DFT results

compound; symmetry; system; method; remark; result
GaN₃ScY; Imm2; -; SevenNet-l3i5 (machine-learned potential); -; volume 12.2 Å³/atom
CGaMo₂ MAX phase; P6₃/mmc; -; revTPSS; -; volume 13.1 Å³/atom
IrNiRuSi₆; P3m1; -; DFT (PBE); -; calculated band gap 0.00 eV
BrIPb; -; freestanding sheet; DFT (PBEsol); -; calculated band gap 2.61 eV
2H-gallium arsenide; -; -; DFT (PBE); doubtful: it includes the strain energy of another functional's geometry; energy relative to the zinc blende structure 12.97 meV/atom
Al₄Ni₃Pt; R3; -1% uniaxial strain parallel to [0001]; DFT (PBEsol); -; "energy relative to the unstrained cell 0.785 meV/atom; uniaxial stress, positive in tension -1.955 GPa"
GaInS₆Sc₂; P6̄m2; -; DFT (PBE); doubtful: it includes the strain energy of another functional's geometry; formation energy -1.11 eV/atom
Fe3Ni5Zn2; P4/mmm; +4.5% shear strain between [100] and [001]; DFT (PBE); -; "mean distance to the nearest neighbour 2.477 Å; shortest distance from Zn to its first shell of neighbours 2.508 Å; longest distance from Zn to its first shell of neighbours 2.599 Å"
Br₂ClCuLi₂; P3m1; -; PET-OMat-S (machine-learned potential); without LO-TO splitting; highest zone-center phonon 345 cm-1
AsBrV; Cmmm; at p = 3 GPa; HSE03; -; calculated band gap 0.00 eV
Ba₂NbO₆Sc; P4/mmm; (001) in-plane biaxial strain of +1.6%; DFT (LDA); -; volume 13.9 Å³/atom
LaTaTe; P4/nmm; at 2 GPa; DFT (PBE); -; volume 28.5 Å³/atom